First-principles data

Crystal; Space group; System; Method; Remark; Result
F6HfZn; #225; -; PBEsol; without LO-TO splitting; highest zone-center phonon frequency 668 cm⁻¹
Au2KNaSe2; #38; -; HSE06; without LO-TO splitting; highest zone-center phonon frequency 234 cm⁻¹
C3Ca3Se; #187; uniaxial strain ∥ [0001]: -0.75%; B3LYP; -; "calculated smallest direct gap 3.258 eV; energy relative to the unstrained cell 0.450 meV/atom; uniaxial stress, positive in tension -0.984 GPa"
MgBi2O6; P42/mnm; -1% biaxial strain in the (001) plane; PET-OMat-S (machine-learned potential); -; "energy relative to the unstrained cell 1.550 meV/atom; mean in-plane stress, positive in tension -1.882 GPa"